Simulation summary

## clean β-Si₃N₄(0001) surface, Zr atom (bonded to 4 N, and to 3 N of the surface) of intact adsorbed Zr(NMe2)4, coverage 0.67 per nm²
PBEsol ΔSCF on r2SCAN+rVV10 geometries results
remark: not checked against measurements; the surface is metastable, as it has a lower form; partly dissociated, with a bond stretched by over 18%; less sure for a transition metal in a compound
Zr 3d5/2 XPS binding-energy shift relative to Zr bonded to 4 N in gas-phase tetrakis(dimethylamino)zirconium: 1.79 eV